Task: estimate the TM result for Cu5 Ni1 in No. 10 (remark: doubtful: it includes the strain energy of another functional's geometry).
Answer: formation energy 0.00 eV per atom

Q: What does TPSS give for W2Au in I4/mmm (remark: doubtful: it includes the strain energy of another functional's geometry)?
A: The formation energy is 0.42 eV per atom.

Task: estimate the RPA@r2SCAN result for C3 Hf4 O1 in No. 166.
Answer: formation energy -1.47 eV per atom

Q: What does r2SCAN give for Hf1 Re1 Se3 Te1 in No. 6 (remark: doubtful: it includes the strain energy of another functional's geometry)?
A: The formation energy is -0.65 eV per atom.

Task: estimate the HSE06 result for Au1 Ti1 Zn2 in No. 123 (remark: doubtful: it includes the strain energy of another functional's geometry).
Answer: formation energy -0.20 eV per atom

Q: What does PBEsol give for F6 Mo1 Pb1 in No. 87?
A: The formation energy is -2.38 eV per atom.

Task: estimate the GAM result for Ca1 Cu1 F6 in No. 148 (remark: doubtful: it includes the strain energy of another functional's geometry).
Answer: formation energy -2.04 eV per atom

Task: estimate the MACE-MPA-0 (machine-learned potential) result for Hg2 Mn6 S7 Se1 in No. 156 (remark: not the ground state).
Answer: formation energy -0.42 eV per atom

Q: What does PET-OMat-S (machine-learned potential) give for Co1 Ge4 Ni4 Ru2 in No. 156?
A: The formation energy is -0.13 eV per atom.

Q: What does HSE06 give for In1 Pt2 U2 in No. 127 (remark: not the ground state; doubtful: it includes the strain energy of another functional's geometry)?
A: The formation energy is -1.05 eV per atom.

Task: estimate the HSE06 result for BeHgGe2P4 in Aem2.
Answer: formation energy -0.11 eV per atom

Task: estimate the PBEsol result for In3 O2 Sr7 in No. 65.
Answer: formation energy -1.20 eV per atom

Task: estimate the PBEsol result for Pb5 Se4 Te1 in No. 139.
Answer: formation energy -0.49 eV per atom

Q: What does optPBE-vdW give for Zr4PtIn3 in P4/mmm?
A: The formation energy is -0.47 eV per atom.

Q: What does PET-OMAD-S (machine-learned potential) give for Ca2 N5 W2 in No. 12?
A: The formation energy is -0.89 eV per atom.

Task: estimate the r2SCAN+rVV10 result for Fe6SiC2F6 in P-31m.
Answer: formation energy -0.92 eV per atom

Q: What does SG4 give for ZnAl4As4Te in R3m?
A: The formation energy is -0.33 eV per atom.

Q: What does rVV10 give for C14H10Al2Cl4O4 in No. 2?
A: The formation energy is -0.69 eV per atom.

When RuSi2 (phase not stated) is measured, the formation enthalpy is -16 kcal/mol (298 K).
Task: estimate the r2SCAN result for RuSi2 in P4/mmm.
Answer: formation energy -0.40 eV per atom

Task: estimate the optB88-vdW result for Hf2 Nb1 O8 V1 in No. 35 (remark: doubtful: it includes the strain energy of another functional's geometry).
Answer: formation energy -3.29 eV per atom

Q: What does PBEsol give for Mo3 W1 in No. 11?
A: The formation energy is 0.35 eV per atom.

Q: What does r2SCAN give for Cu1 F6 Tc1 in No. 148?
A: The formation energy is -2.03 eV per atom.

Task: estimate the HSE06 result for Tl2HCl in P4/mmm.
Answer: formation energy -0.20 eV per atom

Task: estimate the MS-B86bl result for MnCdAl2 in I4/mmm (remark: doubtful: it includes the strain energy of another functional's geometry).
Answer: formation energy -0.02 eV per atom

Q: What does rMS-RPBEl give for C4 Mo1 Ti2 Zr1 in No. 12 (remark: doubtful: it includes the strain energy of another functional's geometry)?
A: The formation energy is -0.66 eV per atom.

As measured, As1 Co2 (phase not stated) has a formation enthalpy of -13.5 kcal/mol (298 K).
Q: What does r2SCAN+rVV10 give for As1 Co2 in No. 139?
A: The formation energy is -0.01 eV per atom.

As measured, Au3 Cu1 (phase not stated) has a formation enthalpy of -16.1 kJ/mol (298 K).
Q: What does PBEsol give for Au3 Cu1 in No. 221?
A: The formation energy is -0.02 eV per atom.

Task: estimate the MACE-MPA-0 (machine-learned potential) result for S2 Sn1 Ta1 Te2 in No. 156 (remark: doubtful: it includes the strain energy of another functional's geometry).
Answer: formation energy -0.39 eV per atom

Task: estimate the RPA@PBEsol result for Pt2 S1 Se5 V1 in No. 156 (remark: doubtful: it includes the strain energy of another functional's geometry).
Answer: formation energy -0.50 eV per atom

Task: estimate the r2SCAN+rVV10 result for Ag5 Ta1 in No. 12.
Answer: formation energy 0.23 eV per atom

Task: estimate the SOGGA result for Ru5 Si4 Ta1 in No. 123.
Answer: formation energy -0.72 eV per atom

Q: What does LDA give for Hf1 O4 Pt1 in No. 12 (remark: doubtful: it includes the strain energy of another functional's geometry)?
A: The formation energy is -2.11 eV per atom.